DFT results

[GGA-PBE] ScCuOS (space group Pmm2, no. 25): Debye temperature (elastic) = 444.5 K
[LAK] Sr2TiSnO6 (space group P4/mmm, no. 123): calculated smallest valence-to-conduction band gap at the same k-point = 3.501 eV
[GGA-PBEsol] Er (space group P63/mmc) (remark: not the ground state): lattice parameter a = 3.523 Å, lattice constant c = 5.706 Å, mass density = 9.060 g/cm^3, average nearest-neighbor distance = 3.503 Å [experimental value: a = 3.56, c = 5.59 Å (hcp, 298 K), density = 9.045 g/cm³ (hexagonal, 298 K)]
[LDA+SOC] ReSSe (space group P63mc): DOS at the Fermi level = 0.762 states/eV per atom
[GGA-PBEsol] AlCu2InO4 (space group P-3m1, no. 164), -2.4% biaxial strain in the (0001) plane: energy difference ΔE with respect to the unstrained lattice = 11.43 meV per atom, mean in-plane stress σ∥ (positive = tensile) = -6.143 GPa
[MACE-MPA-0+D3(BJ) (machine-learned potential)] Li3PSeS3 (space group Ama2, no. 40): heat of formation = -0.97 eV per atom
[GGA-PBEsol] BeTeO4 (space group I-4, no. 82) (remark: without LO-TO splitting): top zone-centre optical mode = 812 cm-1
[TPSS] Na4Fe3ZnAs4 (space group Pmm2), +1% uniaxial strain along [100]: electronic density of states near the Fermi level (within about 0.4 eV) = 0.541 states/eV per atom, spin polarisation in the vicinity of the Fermi level = -26.17 %, maximum local spin moment = 2.628 μ_B